Relaxed structures from a DFT study of a Ga vacancy near the interface of Al2SiO5 on GaN(0001)

They can include metastable forms and reference structures, such as a clean host or a free molecule. Learned potentials proposed many of the starting structures, and made any amorphous part.

A periodic cell (Al60Ga149H8N150O152Si30, charge +1), relaxed in HSE06:
549
Lattice="11.037 11.47 0 -11.92 11.47 0 0.5053 -0.5656 23.5528" pbc="T T T"
N -1.134 7.841 0.039
N -4.211 8.605 0.05
N 9.365 10.885 0.043
N 3.165 12.419 0.042
N 0.465 1.661 0.062
N 2.691 3.949 0.083
N -3.377 5.563 0.071
N 7.062 8.676 0.055
N 1.138 10.129 0.07
N -10.466 10.151 0.051
N -2.028 10.867 0.074
N -8.313 12.403 0.052
N 0.061 13.128 0.065
N 2.278 15.447 0.107
N -3.843 17.034 0.078
N -1.661 19.341 0.086
N 4.718 6.376 0.37
N 4.091 7.292 0.447
Ga -7.826 7.559 0.544
Ga -3.399 12.185 0.498
Ga 7.99 12.191 0.482
Ga -6.5 12.917 0.514
Ga 4.96 12.988 0.461
Ga -3.887 3.753 0.558
Ga 1.437 5.351 0.597
Ga -1.57 6.021 0.596
Ga -4.756 6.83 0.632
Ga 0.699 8.309 0.618
Ga -5.589 9.833 0.572
Ga 5.605 9.856 0.571
Ga 3.036 10.523 0.641
Ga -8.646 10.565 0.613
Ga -4.324 15.197 0.573
Ga 4.093 16.001 0.586
Ga -2.004 17.485 0.636
Ga -3.097 20.596 0.648
Ga -0.781 3.015 0.657
Ga -2.484 9.065 0.698
Ga -0.241 11.353 0.72
Ga -9.698 13.635 0.704
Ga 1.832 13.664 0.706
Ga -1.198 14.459 0.663
Ga -7.495 15.712 0.743
Ga 1.009 16.78 0.658
Ga -4.944 18.446 0.738
Ga 0.139 19.823 0.68
Ga -0.79 22.844 0.714
N -3.868 3.751 2.518
N -7.852 7.577 2.539
N -5.613 9.884 2.532
N -3.425 12.159 2.477
N 8.028 12.162 2.466
N -6.504 12.915 2.49
N 4.971 12.932 2.459
N -4.305 15.208 2.531
N -0.777 2.985 2.596
N 1.444 5.305 2.56
N -1.637 6.043 2.558
N -4.741 6.815 2.584
N 0.593 8.326 2.565
N -2.507 9.098 2.621
N 5.838 9.895 2.574
N -8.71 10.624 2.567
N 2.782 10.629 2.603
N -11.826 11.379 2.629
N -0.316 11.376 2.635
N -9.62 13.667 2.623
N 1.868 13.675 2.627
N -1.21 14.452 2.602
N -7.4 15.958 2.615
N 4.085 15.981 2.555
N 0.999 16.776 2.599
N -2.086 17.51 2.58
N -5.179 18.262 2.615
N 0.122 19.812 2.603
N -2.988 20.574 2.599
N 3.66 7.579 2.776
Ga -2.562 2.469 3.165
Ga 2.723 4.008 3.233
Ga -0.318 4.78 3.204
Ga -3.413 5.534 3.179
Ga -6.518 6.3 3.173
Ga 1.926 7.076 3.24
Ga -1.168 7.819 3.21
Ga -4.294 8.596 3.198
Ga 7.145 8.629 3.219
Ga -7.382 9.348 3.187
Ga 4.088 9.339 3.249
Ga -10.471 10.124 3.243
Ga 1.035 10.102 3.23
Ga -2.097 10.89 3.213
Ga 9.341 10.894 3.211
Ga -5.178 11.653 3.175
Ga 6.272 11.664 3.17
Ga -8.265 12.399 3.209
Ga 3.224 12.402 3.203
Ga -2.984 13.931 3.184
Ga -6.055 14.684 3.208
Ga 5.405 14.704 3.16
Ga 2.327 15.475 3.202
Ga -0.759 16.24 3.228
Ga -3.851 16.982 3.223
Ga 1.453 18.546 3.242
Ga -1.658 19.308 3.221
Ga 0.526 1.7 3.253
Ga 4.944 6.314 3.252
Ga 0.111 13.165 3.255
N -2.548 2.466 5.124
N -3.423 5.53 5.138
N -6.525 6.299 5.133
N -7.397 9.358 5.148
N -5.188 11.653 5.134
N 6.288 11.664 5.138
N -2.985 13.935 5.137
N -6.072 14.693 5.148
N 5.399 14.706 5.123
N 0.542 1.696 5.195
N 2.746 3.99 5.176
N -0.328 4.759 5.154
N 4.98 6.267 5.197
N 1.857 7.054 5.209
N -1.203 7.832 5.165
N -4.312 8.598 5.152
N 7.163 8.594 5.172
N 4.086 9.377 5.221
N -10.485 10.127 5.188
N 0.997 10.12 5.188
N -2.104 10.893 5.162
N 9.366 10.892 5.163
N -8.28 12.404 5.164
N 3.201 12.415 5.167
N 0.107 13.169 5.199
N 2.31 15.469 5.159
N -0.767 16.235 5.171
N -3.856 16.993 5.166
N 1.433 18.542 5.187
N -1.651 19.306 5.173
Ga 0.094 -0.088 5.825
Ga 2.312 2.207 5.817
Ga -0.789 2.982 5.78
Ga -3.873 3.741 5.757
Ga 4.518 4.501 5.799
Ga 1.428 5.279 5.809
Ga -1.652 6.043 5.764
Ga -4.761 6.806 5.762
Ga 6.726 6.805 5.799
Ga -7.828 7.574 5.798
Ga 3.645 7.57 5.779
Ga 0.56 8.341 5.826
Ga -2.542 9.099 5.784
Ga 8.928 9.104 5.8
Ga -5.637 9.866 5.789
Ga 5.842 9.881 5.809
Ga -8.718 10.62 5.823
Ga 2.759 10.631 5.832
Ga -0.335 11.379 5.82
Ga -3.425 12.158 5.792
Ga 8.045 12.166 5.79
Ga -6.518 12.916 5.789
Ga 4.962 12.93 5.784
Ga 1.88 13.686 5.808
Ga -1.22 14.448 5.791
Ga -4.307 15.205 5.785
Ga 4.079 15.986 5.768
Ga 1.002 16.749 5.799
Ga -2.087 17.517 5.788
Ga 0.114 19.818 5.827
N -0.785 2.978 7.735
N -3.877 3.736 7.714
N 4.503 4.504 7.746
N -1.65 6.04 7.711
N -4.776 6.804 7.717
N 6.715 6.804 7.745
N -7.835 7.571 7.745
N 3.644 7.561 7.744
N -2.552 9.096 7.742
N -5.652 9.871 7.745
N -3.425 12.161 7.742
N 8.053 12.162 7.743
N -6.535 12.928 7.734
N 4.948 12.932 7.736
N -1.219 14.449 7.744
N -4.314 15.205 7.733
N 4.06 15.985 7.724
N 0.998 16.751 7.75
N -2.084 17.517 7.732
N 0.089 -0.093 7.79
N 2.302 2.202 7.784
N 1.431 5.273 7.754
N 0.56 8.358 7.781
N 8.934 9.099 7.756
N 5.841 9.875 7.764
N -8.732 10.617 7.789
N 2.742 10.621 7.801
N -0.356 11.381 7.788
N 1.865 13.678 7.78
N 0.12 19.832 7.785
Ga -3.429 5.537 8.294
Ga -5.201 11.664 8.349
Ga -3.864 17.006 8.317
Ga 0.518 1.698 8.388
Ga -2.545 2.475 8.368
Ga 2.746 4.004 8.39
Ga -0.333 4.762 8.35
Ga -6.537 6.285 8.391
Ga 4.943 6.287 8.395
Ga 1.888 7.063 8.38
Ga -1.21 7.824 8.353
Ga -4.324 8.584 8.362
Ga 7.162 8.588 8.379
Ga -7.407 9.333 8.429
Ga 4.077 9.326 8.409
Ga -2.13 10.869 8.41
Ga 9.349 10.878 8.417
Ga 6.28 11.666 8.361
Ga -8.28 12.395 8.406
Ga 3.201 12.397 8.399
Ga 0.088 13.166 8.389
Ga -2.979 13.943 8.375
Ga -6.094 14.714 8.364
Ga 5.382 14.722 8.35
Ga 2.311 15.473 8.389
Ga -0.765 16.234 8.355
Ga 1.446 18.538 8.389
Ga -1.649 19.304 8.379
Ga -10.493 10.141 8.47
Ga 0.979 10.135 8.455
N -3.418 5.547 10.223
N -3.847 17.016 10.243
N -2.538 2.49 10.335
N -0.325 4.757 10.303
N 1.883 7.06 10.32
N -1.188 7.809 10.291
N -4.344 8.572 10.311
N 7.148 8.571 10.321
N -5.211 11.696 10.276
N 6.272 11.689 10.296
N -2.969 13.962 10.339
N -6.105 14.734 10.309
N 5.367 14.737 10.299
N -0.754 16.227 10.308
N 1.444 18.536 10.327
N -1.626 19.292 10.328
N 0.495 1.693 10.359
N 2.728 4.006 10.355
N 4.936 6.263 10.359
N -7.413 9.307 10.387
N 4.077 9.297 10.367
N -2.178 10.863 10.387
N 9.306 10.875 10.387
N -8.286 12.393 10.376
N 3.198 12.383 10.372
N 0.069 13.158 10.364
N 2.288 15.462 10.366
N 4.482 17.729 10.353
N -10.51 10.174 10.492
N 0.954 10.162 10.469
Ga -3.888 3.794 10.837
Ga -1.663 6.039 10.839
Ga -2.092 17.509 10.85
Ga 2.278 2.207 10.875
Ga 1.42 5.304 10.944
Ga -4.772 6.775 10.874
Ga 6.715 6.779 10.886
Ga 0.562 8.317 10.933
Ga -5.639 9.889 10.914
Ga 5.841 9.879 10.924
Ga -6.521 12.939 10.931
Ga 4.961 12.941 10.918
Ga 1.852 13.659 10.898
Ga -4.324 15.263 10.851
Ga 0.991 16.775 10.941
Ga -0.788 3.01 10.963
Ga 4.491 4.509 11.011
Ga -2.571 9.024 10.992
Ga 8.905 9.047 11.013
Ga 2.792 10.58 11.035
Ga -0.448 11.402 11.032
Ga 11.03 11.41 11.047
Ga -3.48 12.187 10.956
Ga 8.003 12.187 10.973
Ga -1.214 14.474 10.961
Ga 4.05 15.973 11.027
Ga 0.131 19.8 10.958
Ga -7.846 7.528 11.104
Ga 3.629 7.527 11.096
Ga -8.674 10.604 11.1
H -2.414 8.725 12.488
H 9.03 8.868 12.531
O -5.521 10.355 12.634
O 2.216 2.085 12.74
O -3.91 3.818 12.685
O -1.717 5.68 12.688
O -4.673 6.383 12.66
O 6.017 10.247 12.663
O -4.359 15.301 12.702
O -2.125 17.134 12.698
O -5.071 17.888 12.678
O 1.15 5.469 12.843
O 0.866 8.164 12.771
O 3.162 10.355 12.821
O -3.589 12.548 12.832
O -6.477 13.299 12.796
O 5.018 13.285 12.782
O 1.824 13.431 12.777
O 0.742 16.951 12.838
O 0.477 19.668 12.792
O -0.431 0.37 12.91
O -0.391 3.165 12.874
O 4.14 4.173 12.876
O 3.52 7.098 12.877
O -8.227 10.511 12.882
O -0.876 11.841 12.892
O 7.891 12.521 12.862
O -0.777 14.622 12.872
O 3.681 15.607 12.889
O 3.098 18.574 12.89
Al -4.818 13.733 13.401
Al 6.668 13.731 13.402
Al 0.587 1.776 13.49
Al -0.367 4.842 13.466
Al -3.316 5.426 13.486
Al 0.161 13.214 13.498
Al -0.761 16.3 13.456
Al -3.728 16.903 13.492
Al -8.071 13.732 13.572
Al 3.443 13.666 13.606
Al 2.094 6.696 13.757
Al 1.664 18.183 13.769
Al -2.447 11.642 13.889
Al 9.04 11.641 13.944
O -3.376 10.081 14.021
Si -5.062 10.059 14.11
Si 0.446 8.809 14.19
Si 6.393 10.046 14.181
O 8.08 10.097 14.235
Si 0.064 20.327 14.214
Al -5.191 7.005 14.255
Al 6.351 7.042 14.279
Si 2.714 10.71 14.287
Si 4.239 4.793 14.393
O -10.182 10.244 14.45
O 1.134 10.275 14.361
Si -8.65 10.847 14.375
Si 3.748 16.224 14.41
O -1.467 20.418 14.534
O -3.421 7.004 14.617
O -5.565 8.62 14.608
O -1.068 8.79 14.57
O -3.796 18.503 14.621
O 5.912 8.615 14.717
O 3.282 12.206 14.656
O -8.471 12.415 14.672
O 5.516 5.617 14.821
O 5.044 17.035 14.818
O -2.745 4.47 14.852
Al -2.745 8.604 14.887
O -3.18 15.947 14.867
O 2.898 5.521 15.039
Al 8.814 8.614 14.966
O 1.133 7.581 15.098
O -4.774 13.791 15.081
O 6.588 13.881 15.072
O 3.49 14.716 15.103
O -7.851 14.753 15.091
O 2.455 17.015 15.079
O 0.665 19.039 15.104
O 0.749 1.68 15.16
O -0.311 5.269 15.246
O -5.452 11.136 15.22
O 5.9 11.181 15.183
O 0.419 13.138 15.162
O -0.697 16.683 15.233
O -2.157 12.185 15.479
O 9.261 12.22 15.527
O 3.294 10.127 15.743
O -7.971 10.306 15.826
Si -1.739 4.768 15.997
Si -2.12 16.186 15.974
Al 4.552 11.496 16.159
Al 0.06 6.764 16.438
O -3.006 9.227 16.442
Al 0.98 0.76 16.534
Al 0.548 12.21 16.547
Al -0.342 18.221 16.458
Al -6.39 11.141 16.647
Al -8.394 13.853 16.639
Si -5.262 13.886 16.555
Si 6.173 13.959 16.572
O 8.73 8.888 16.66
O -1.387 3.359 16.783
O 1.744 3.492 16.83
O -6.653 13.004 16.824
O 4.718 13.183 16.796
Al 3.001 13.994 16.791
O -1.8 14.8 16.788
Al 2.718 5.031 16.854
O -1.812 6.109 16.938
O -10.772 10.525 16.884
O 0.699 10.505 16.91
Al 2.349 16.586 16.944
O -2.174 17.548 16.906
Al -2.471 12.781 17.024
Al 9 12.951 17.027
O 1.351 14.977 16.95
O -5.366 15.362 17.137
O 2.217 12.396 17.195
O 6.15 15.405 17.228
O -9.303 12.429 17.259
O 1.441 6.164 17.414
Al 2.564 10.53 17.368
Al -8.888 10.635 17.364
O 1.027 17.662 17.431
O 3.868 6.652 17.505
O -0.358 8.105 17.486
O 7.248 13.073 17.497
O -0.746 19.561 17.52
Al 0.233 3.216 17.61
O 6.762 6.919 17.609
O -4.169 13.126 17.574
Al -0.211 14.684 17.643
O 3.92 3.875 17.677
O 3.439 18.09 17.653
O -4.781 6.786 17.791
O 3.53 15.43 17.759
O -0.185 1.385 17.85
Si -3.366 9.693 17.889
O -4.962 10.176 17.927
O 4.215 10.852 17.939
O -0.614 12.843 17.869
Si 8.25 9.622 17.977
O 6.699 9.876 17.986
Si -0.058 20.872 18.027
Si 0.331 9.387 18.053
Al -3.43 18.201 18.089
Si 5.304 6.991 18.248
O -9.455 9.063 18.208
O -7.329 10.8 18.191
O -2.548 11.183 18.213
Al -3.045 6.717 18.258
O 1.976 9.024 18.262
O 8.954 11.125 18.284
Al 2.414 7.283 18.434
Si -6.193 6.864 18.529
Al -6.449 15.52 18.459
Al 1.98 18.805 18.468
Al 5.093 15.576 18.597
O -3.022 8.428 18.841
O 8.57 8.329 19.043
O -0.587 15.644 19.031
O -0.143 4.081 19.052
O 4.805 8.317 19.118
Al 5.451 10.287 19.055
O -2.282 2.522 19.249
Al -6.19 9.929 19.17
O -3.095 16.809 19.232
O -0.668 21.684 19.244
O -2.622 5.282 19.263
O 5.392 5.64 19.262
O -6.636 8.241 19.283
O -0.272 10.206 19.264
Al -1.203 11.638 19.28
Al 10.323 11.656 19.252
Al 7.099 13.27 19.361
O -2.687 14.071 19.409
Al -4.353 13.41 19.455
Si -1.676 4.047 19.594
O 5.757 14.344 19.639
Si -2.096 15.615 19.613
O 4.877 17.055 19.57
O -5.743 14.47 19.668
O 6.504 11.676 19.953
O 2.261 6.944 20.082
O 1.656 18.452 20.074
O -4.538 11.848 20.232
Al 8.133 8.264 20.832
O -0.78 0.921 20.905
Al 5.79 6.002 20.939
O 6.535 7.545 20.943
Al 4.614 8.383 20.949
O 5.397 9.966 20.945
O -1.204 12.419 20.911
O -6.038 10.07 20.966
O -1.319 3.728 21.21
O 8.086 9.979 21.164
O -1.697 15.347 21.237
O 1.441 2.584 21.313
O 2.446 4.717 21.261
O 0.153 5.945 21.301
O -2.045 7.377 21.3
O -5.127 7.528 21.342
O -10.166 11.12 21.313
O 1.357 11.065 21.325
O 7.291 13.54 21.279
O 1.018 14.039 21.329
O 1.92 16.204 21.337
O -2.457 18.768 21.321
O 3.065 9.042 21.44
O -8.494 9.134 21.361
O -3.393 9.834 21.354
Si 6.74 10.823 21.413
O -4.183 13.949 21.377
O -7.299 13.957 21.448
O 4.202 14.106 21.421
O -4.78 4.531 21.5
Al -5.822 5.908 21.542
Si 2.607 6.326 21.534
O 4.266 6.692 21.487
O 0.38 8.581 21.457
Si -4.636 10.822 21.474
Al -2.434 13.696 21.547
Si 5.83 14.452 21.507
O -0.064 17.523 21.534
Si 1.969 17.837 21.527
O -0.153 20.126 21.473
Al -2.009 2.125 21.601
Al 0.478 4.242 21.572
Al -6.841 8.475 21.554
Si -5.744 14.503 21.593
Al 0.086 15.713 21.637
O 3.604 18.193 21.551
Al -3.526 8.134 21.706
Al 0.842 1.011 21.762
Al 3.082 3.181 21.782
Si -0.548 7.281 21.827
Si -9.919 9.624 21.833
Al 0.44 12.446 21.763
Al 2.648 14.683 21.82
O -5.646 16.11 21.77
Si 1.621 9.566 21.864
Si -0.989 18.804 21.9
H -2.925 5.009 22.605
H -1.528 10.222 22.61
H 9.877 10.261 22.579
H -7.852 11.849 22.586
H 3.592 11.825 22.58
H -3.357 16.533 22.615
N 2.238 6.47 23.226
N 6.741 11.17 23.157
N -4.695 11.133 23.251
N -2.43 13.418 23.434
N 5.908 14.19 23.399
N 1.88 18.015 23.403
N -2.003 1.934 23.461
N 0.229 4.162 23.5
N -5.988 5.74 23.546
N -6.817 8.773 23.498
N -5.605 14.165 23.473
N -0.206 15.642 23.544
